First-principles data

We ran Boltzmann equation in r2SCAN+U, with O's mass set to 48 on orthorhombic CuPdO2 (No. 53) (temperature: 300, mass of: O, mass: 48.0) (remark: without scattering by spins) and found that its lattice thermal conductivity along the b axis at 300 K (BTE, r2SCAN+U) with the atomic mass of one element modified is 37.84 W/(m K) and its c-axis lattice thermal conductivity at 300 K from the Boltzmann transport equation in r2SCAN+U with the atomic mass of one element modified is 41.08 W/(m K).

When RbCrV3O8 (Cm) (temperature: 300, mass of: Cr, mass: 114.8) is calculated with Boltzmann equation in r2SCAN+U, with Cr's mass set to 114.8 (remark: without scattering by spins), the lattice thermal conductivity along the b axis at 300 K (BTE, r2SCAN+U) with the atomic mass of one element modified is 13.40 W/(m K) and the c-axis lattice thermal conductivity at 300 K from the Boltzmann transport equation in r2SCAN+U with the atomic mass of one element modified is 4.72 W/(m K).